Simulation summary

rev-vdW-DF2 predicts that the reaction HI* → H* + I* on Ru(0001) precovered with 1.3 hfac per nm² (1.59 nm² cell, hfac: hexafluoroacetylacetonate) (remark: this method missed its lab check on clean surfaces' barriers; any barrier to entering the layer is left out; the saddle is mainly another motion than the bond's breaking) has an Ea,app (from the gas-phase reactant) of -0.96 eV.

RPBE//rev-vdW-DF2 gives the dissociation of adsorbed HCHO into adsorbed CH2 and O on PF3-precovered Ir(111) (2.9 PF3 per nm²) (slab area 1.03 × 10⁻¹⁴ cm² per cell) (remark: any barrier to entering the layer is left out) an Ea,app (from the gas-phase reactant) of 0.85 eV.

RPBE//rev-vdW-DF2 gives the reaction HI* → H* + I* on Rh(111) precovered with 1.9 (Cp) per nm² (slab area 1.57 × 10⁻¹⁴ cm² per cell) (remark: any barrier to entering the layer is left out; the saddle is mainly another motion than the bond's breaking) an Ea,app (from the gas-phase reactant) of 0.19 eV.

optB88-vdW//rev-vdW-DF2 predicts that the reaction MoH2Cp2* → MoH2(cyclo[CCHCHCHCH])(Cp)* + H* on Mo(110) (remark: the same calculation in rev-vdW-DF2 missed its lab check; it probably has a faster way to split) has an Ea,app (from the gas-phase reactant) of -3.40 eV.